Calculated properties

first intermediate in the aqueous cleavage of the B-O bond of B(OH)2-OSi(OH)3 (a cluster model of borosilicate glass) by water, 4 further explicit waters, in pure water, associative path; at this point: adduct by ωB97M-V/SMD//B3LYP-D4 → B-O Wiberg bond order (bond to the leaving group) 0.83, intrinsic atomic orbital (IAO) charge on the B center 0.89 e, q_IAO(leaving O) -0.89 e